DFT results

Calculations on Ge on Al's site next to a vacancy of Al in α-Al2O3 in R-3c (charge -1, spin 1/2, about C1 symmetry, nucleus: Al with 6 O at 1.86 to 1.94 Å, 1.89 Å from the atom with the most spin) with DD-PBE0 on HSE06 geometries yield a ²⁷Al CQ of -3.80 MHz and a Voronoi spin population of the atom of -0.005 electrons.
Calculations on a carbon interstitial defect in wurtzite AlN in P6_3mc (charge +3, spin 1/2, about C3v symmetry, nucleus: Al with 4 N at 1.86 to 2.01 Å, 2.45 Å from the atom with the most spin, mean of 3 alike) with HSE06 (remark: this charge is never the stable one; a lower, rearranged state exists) yield a ²⁷Al CQ of 14.0 MHz, a quadrupole asymmetry parameter of 0.04, a Voronoi spin population of the atom of 0.019 electrons, a s contribution to the site's PAW-sphere spin magnetisation of 0.002 electrons and a d-orbital spin population in the atom's PAW sphere of 0.006 electrons.